Computed values

When the Bi_Sn defect in tin silicide SnSi3 (P3m1) (substituted fraction x = 1/9) is calculated with SevenNet-0 (machine-learned potential), the substitutional energy is 0.74 eV.
We ran PBEsol on the (111) surface of FeCo3 intermetallic (Pm-3m) (thickness t = 4.0 Å) and found that its E_vac − E_F is 4.98 eV.
We ran r2SCAN on otavite (CdCO3) and found that its enthalpy of formation is -1.53 eV per atom. In the lab, CdCO3 (R-3c) shows a formation enthalpy of -750.6 kJ/mol.
When B2NP (P3m1) is calculated with PBE, the a-axis length is 2.898 angstrom and the cell length c is 4.873 angstrom.
We ran LDA on the (100) surface of zirconium oxide ZrO2 (Pca2_1) (thickness t = 5.3 Å) and found that its conduction band minimum below the vacuum level is 4.10 eV. In the lab, ZrO2 (phase not stated) shows an electron affinity of 2.07 eV.
When the (001) surface of B20 CoGe (P2_13) (thickness t = 4.6 Å) is calculated with r2SCAN, the mean nearest-neighbour distance is 2.323 angstrom, the z_max − z_min of the slab's atomic positions is 2.999 angstrom and the shortest interatomic distance is 2.294 angstrom.
We ran r2SCAN on the Hf_Pb^{×} defect in lead hafnium titanium oxide Pb2HfTiO6 (Amm2) (30-atom supercell, elemental reference states) (remark: doubtful: it includes the strain energy of another functional's geometry) and found that its defect formation enthalpy ΔH_f is -1.94 eV.
When the Br_S defect (3-fold site) in Mo6SnS8 Chevrel phase (substituted fraction x = 1/16) is calculated with LDA (remark: doubtful: it includes the strain energy of another functional's geometry), the substitutional energy is 0.27 eV.
When the (001) surface of FeSi-type OsSi (thickness t = 4.8 Å) is calculated with HSE06, the calculated band gap is 0.00 eV. In experiments on bulk OsSi (cubic FeSi type, P213), the band gap is 0.34 eV (300 K).
When a neutral Ge vacancy in Ge3Si3N8 (R3) (28-atom cell) is calculated with PBE, the average outward breathing displacement of the defect's nearest neighbours is 0.013 angstrom and the largest atomic shift in the host crystal is 0.116 angstrom.
We ran r2SCAN on the Cu_Fe defect in C15 HfFe2 (substituted fraction x = 1/16) and found that its electronic density of states near the Fermi level (within about 0.4 eV) is 0.589 states/eV per atom, its spin polarisation in the vicinity of the Fermi level is -20.09 %, its total magnetic moment per cell is 26.67 Bohr magnetons and its maximum site-projected spin moment is 2.402 Bohr magnetons.
We ran PBE+D2 on a sheet of InTe (P63/mmc) (2 layers) and found that its conduction band minimum below the vacuum level is 4.11 eV.
We ran revPBE on the (100) surface of zirconium silver zinc carbide ZrAgZnC2 (I-4m2) (thickness t = 4.1 Å) and found that its electronic density of states near the Fermi level (within about 0.2 eV) is 0.553 states/eV per atom.
We ran LDA on the (010) surface of WMoGeSi3 (Amm2) (thickness t = 6.8 Å) (remark: doubtful: it includes the strain energy of another functional's geometry) and found that its γ_surf is 2.40 J/m^2.
When C40 NbSi2 is calculated with revTPSS, the electronic density of states near the Fermi level (within about 0.4 eV) is 0.321 states/eV per atom.
We ran PBE on the lead silicide PbSi5 (P3m1) and found that its electronic density of states near the Fermi level (within about 0.4 eV) is 0.145 states/eV per atom.